DFT results

* GeSi5 (I-4m2), -1% biaxial strain in the (110) plane: PBE atomic volume 20.6 A^3/atom
* TiGeO4 (Cmmm): MACE-MPA-0 (machine-learned potential) atomic volume 10.2 A^3/atom